Relaxed structures from a DFT study of Ag3Sn (Pmmn); D0a structure, axes b < c < a, in shear on (010) along [001]

They can include metastable forms, forms that only their symmetry keeps from distorting, and reference structures, such as a clean host or a free molecule. Many lattices were held, and may come from another functional.

The crystal (Ag3Sn), relaxed in r2SCAN with its shear strain held at 1.4% and its other strains free:
{"group": "P2_1/m", "cell": {"a": 4.815, "b": 6.04, "c": 5.19, "beta": 90.8}, "sites": [["Ag", "2e", 0.2498, 0.75, 0.6742], ["Ag", "4f", 0.2502, 0.5006, 0.1634], ["Sn", "2e", 0.2499, 0.25, 0.669]]}

The crystal (Ag3Sn), relaxed in r2SCAN with its shear strain held at 3.5% and its other strains free:
{"group": "P2_1/m", "cell": {"a": 4.829, "b": 6.038, "c": 5.183, "beta": 92.0}, "sites": [["Ag", "2e", 0.2482, 0.75, 0.6749], ["Ag", "4f", 0.2512, 0.5006, 0.1642], ["Sn", "2e", 0.2494, 0.25, 0.6699]]}

The crystal (Ag3Sn), relaxed in r2SCAN with its shear strain held at 7% and its other strains free:
{"group": "P2_1/m", "cell": {"a": 4.862, "b": 6.036, "c": 5.167, "beta": 93.97}, "sites": [["Ag", "2e", 0.2464, 0.75, 0.6767], ["Ag", "4f", 0.2523, 0.5005, 0.1663], ["Sn", "2e", 0.2488, 0.25, 0.6721]]}

The crystal (Ag3Sn), relaxed in r2SCAN with its shear strain held at 14% and its other strains free:
{"group": "P2_1/m", "cell": {"a": 4.962, "b": 6.061, "c": 5.1, "beta": 97.81}, "sites": [["Ag", "2e", 0.245, 0.75, 0.691], ["Ag", "4f", 0.2507, 0.5006, 0.1838], ["Sn", "2e", 0.2469, 0.25, 0.6885]]}

The crystal (Ag3Sn), relaxed in r2SCAN with its shear strain held at 8.75% and its other strains free:
{"group": "P2_1/m", "cell": {"a": 4.887, "b": 6.034, "c": 5.155, "beta": 94.94}, "sites": [["Ag", "2e", 0.2472, 0.75, 0.6789], ["Ag", "4f", 0.2515, 0.5005, 0.169], ["Sn", "2e", 0.2486, 0.25, 0.6744]]}

The crystal (Ag3Sn), relaxed in r2SCAN with its shear strain held at 9.63% and its other strains free:
{"group": "P2_1/m", "cell": {"a": 4.899, "b": 6.034, "c": 5.149, "beta": 95.43}, "sites": [["Ag", "2e", 0.2466, 0.75, 0.6799], ["Ag", "4f", 0.2516, 0.5005, 0.1704], ["Sn", "2e", 0.2484, 0.25, 0.6757]]}

The crystal (Ag3Sn), relaxed in r2SCAN with its shear strain held at 12.25% and its other strains free:
{"group": "P2_1/m", "cell": {"a": 4.939, "b": 6.044, "c": 5.123, "beta": 96.86}, "sites": [["Ag", "2e", 0.246, 0.75, 0.6857], ["Ag", "4f", 0.2508, 0.5006, 0.1773], ["Sn", "2e", 0.2478, 0.25, 0.6822]]}

The crystal (Ag3Sn), relaxed in r2SCAN with its shear strain held at 10.5% and its other strains free:
{"group": "P2_1/m", "cell": {"a": 4.911, "b": 6.037, "c": 5.141, "beta": 95.91}, "sites": [["Ag", "2e", 0.2462, 0.75, 0.6817], ["Ag", "4f", 0.2516, 0.5005, 0.1723], ["Sn", "2e", 0.2482, 0.25, 0.6774]]}

The crystal (Ag3Sn), relaxed in PBEsol with its shear strain held at 1.4% and its other strains free:
{"group": "P2_1/m", "cell": {"a": 4.763, "b": 5.95, "c": 5.133, "beta": 90.8}, "sites": [["Ag", "2e", 0.2497, 0.75, 0.6742], ["Ag", "4f", 0.2503, 0.501, 0.1632], ["Sn", "2e", 0.2499, 0.25, 0.6673]]}

The crystal (Ag3Sn), relaxed in PBEsol with its shear strain held at 3.5% and its other strains free:
{"group": "P2_1/m", "cell": {"a": 4.777, "b": 5.949, "c": 5.124, "beta": 92.0}, "sites": [["Ag", "2e", 0.2482, 0.75, 0.6749], ["Ag", "4f", 0.2513, 0.5009, 0.1641], ["Sn", "2e", 0.2493, 0.25, 0.6683]]}

The crystal (Ag3Sn), relaxed in PBEsol with its shear strain held at 7% and its other strains free:
{"group": "P2_1/m", "cell": {"a": 4.814, "b": 5.947, "c": 5.105, "beta": 93.97}, "sites": [["Ag", "2e", 0.2467, 0.75, 0.6769], ["Ag", "4f", 0.2521, 0.5008, 0.1666], ["Sn", "2e", 0.2487, 0.25, 0.6711]]}

The crystal (Ag3Sn), relaxed in PBEsol with its shear strain held at 10.5% and its other strains free:
{"group": "P2_1/m", "cell": {"a": 4.861, "b": 5.943, "c": 5.085, "beta": 95.9}, "sites": [["Ag", "2e", 0.2461, 0.75, 0.6808], ["Ag", "4f", 0.2519, 0.5008, 0.1712], ["Sn", "2e", 0.2482, 0.25, 0.6751]]}

The crystal (Ag3Sn), relaxed in PBEsol with its shear strain held at 14% and its other strains free:
{"group": "P2_1/m", "cell": {"a": 4.913, "b": 5.962, "c": 5.049, "beta": 97.8}, "sites": [["Ag", "2e", 0.2452, 0.75, 0.6897], ["Ag", "4f", 0.2508, 0.5007, 0.1819], ["Sn", "2e", 0.2472, 0.25, 0.6853]]}

The crystal (Ag3Sn), relaxed in PBEsol with its shear strain held at 8.75% and its other strains free:
{"group": "P2_1/m", "cell": {"a": 4.836, "b": 5.945, "c": 5.095, "beta": 94.94}, "sites": [["Ag", "2e", 0.2464, 0.75, 0.6787], ["Ag", "4f", 0.252, 0.5008, 0.1688], ["Sn", "2e", 0.2484, 0.25, 0.673]]}

The crystal (Ag3Sn), relaxed in PBEsol with its shear strain held at 9.63% and its other strains free:
{"group": "P2_1/m", "cell": {"a": 4.848, "b": 5.945, "c": 5.09, "beta": 95.43}, "sites": [["Ag", "2e", 0.2462, 0.75, 0.6798], ["Ag", "4f", 0.2519, 0.5008, 0.17], ["Sn", "2e", 0.2483, 0.25, 0.674]]}

The crystal (Ag3Sn), relaxed in PBEsol with its shear strain held at 13.13% and its other strains free:
{"group": "P2_1/m", "cell": {"a": 4.901, "b": 5.954, "c": 5.059, "beta": 97.33}, "sites": [["Ag", "2e", 0.2452, 0.75, 0.6867], ["Ag", "4f", 0.2512, 0.5007, 0.1785], ["Sn", "2e", 0.2476, 0.25, 0.682]]}

The crystal (Ag3Sn), relaxed in PBEsol with its shear strain held at 12.25% and its other strains free:
{"group": "P2_1/m", "cell": {"a": 4.888, "b": 5.95, "c": 5.068, "beta": 96.85}, "sites": [["Ag", "2e", 0.2461, 0.75, 0.6846], ["Ag", "4f", 0.2511, 0.5008, 0.176], ["Sn", "2e", 0.2478, 0.25, 0.6795]]}

The crystal (Ag3Sn), relaxed in PBEsol with its shear strain held at 11.63% and its other strains free:
{"group": "P2_1/m", "cell": {"a": 4.88, "b": 5.943, "c": 5.077, "beta": 96.52}, "sites": [["Ag", "2e", 0.2459, 0.75, 0.1829], ["Ag", "4f", 0.2514, 0.5008, 0.674], ["Sn", "2e", 0.248, 0.25, 0.1777]]}

The crystal (Ag3Sn), relaxed in RPBE with its shear strain held at 1.4% and its other strains free:
{"group": "P2_1/m", "cell": {"a": 4.938, "b": 6.181, "c": 5.312, "beta": 90.8}, "sites": [["Ag", "2e", 0.2493, 0.75, 0.6749], ["Ag", "4f", 0.2505, 0.5007, 0.164], ["Sn", "2e", 0.2498, 0.25, 0.6679]]}

The crystal (Ag3Sn), relaxed in RPBE with its shear strain held at 3.5% and its other strains free:
{"group": "P2_1/m", "cell": {"a": 4.949, "b": 6.179, "c": 5.309, "beta": 92.0}, "sites": [["Ag", "2e", 0.2484, 0.75, 0.6754], ["Ag", "4f", 0.2511, 0.5007, 0.1645], ["Sn", "2e", 0.2495, 0.25, 0.6685]]}

The crystal (Ag3Sn), relaxed in RPBE with its shear strain held at 7% and its other strains free:
{"group": "P2_1/m", "cell": {"a": 4.989, "b": 6.174, "c": 5.291, "beta": 93.97}, "sites": [["Ag", "2e", 0.2468, 0.75, 0.677], ["Ag", "4f", 0.2519, 0.5005, 0.1669], ["Sn", "2e", 0.249, 0.25, 0.6709]]}

The crystal (Ag3Sn), relaxed in RPBE with its shear strain held at 14% and its other strains free:
{"group": "P2_1/m", "cell": {"a": 5.093, "b": 6.191, "c": 5.234, "beta": 97.8}, "sites": [["Ag", "2e", 0.2452, 0.75, 0.6921], ["Ag", "4f", 0.2495, 0.5005, 0.1849], ["Sn", "2e", 0.2483, 0.25, 0.6874]]}

The crystal (Ag3Sn), relaxed in RPBE with its shear strain held at 8.75% and its other strains free:
{"group": "P2_1/m", "cell": {"a": 5.011, "b": 6.173, "c": 5.281, "beta": 94.95}, "sites": [["Ag", "2e", 0.2464, 0.75, 0.6794], ["Ag", "4f", 0.2516, 0.5005, 0.1694], ["Sn", "2e", 0.2489, 0.25, 0.6729]]}

The crystal (Ag3Sn), relaxed in RPBE with its shear strain held at 9.63% and its other strains free:
{"group": "P2_1/m", "cell": {"a": 5.025, "b": 6.172, "c": 5.276, "beta": 95.43}, "sites": [["Ag", "2e", 0.2463, 0.75, 0.6809], ["Ag", "4f", 0.2514, 0.5005, 0.1711], ["Sn", "2e", 0.2488, 0.25, 0.6742]]}

The crystal (Ag3Sn), relaxed in RPBE with its shear strain held at 12.25% and its other strains free:
{"group": "P2_1/m", "cell": {"a": 5.069, "b": 6.175, "c": 5.254, "beta": 96.85}, "sites": [["Ag", "2e", 0.2458, 0.75, 0.6865], ["Ag", "4f", 0.2504, 0.5006, 0.1778], ["Sn", "2e", 0.2484, 0.25, 0.6803]]}

The crystal (Ag3Sn), relaxed in RPBE with its shear strain held at 10.5% and its other strains free:
{"group": "P2_1/m", "cell": {"a": 5.04, "b": 6.173, "c": 5.268, "beta": 95.9}, "sites": [["Ag", "2e", 0.2462, 0.75, 0.1825], ["Ag", "4f", 0.2511, 0.5005, 0.6732], ["Sn", "2e", 0.2486, 0.25, 0.1761]]}
